Simulation summary

[r²SCAN] orthorhombic AlGa3In2Sb6 [Pmm2, #25]: formation energy per atom = -0.23 eV atom⁻¹